Computed values

PhSH adsorbed on amorphous SiO2 with 4.1 F per nm², coverage 0.69 per nm², intact / r2SCAN+rVV10 (remark: one small patch, and a learned potential made the glass; the surface is metastable, as it has a lower form) / shortest nonbonded S···F distance between adsorbate S and surface F: 3.21 Å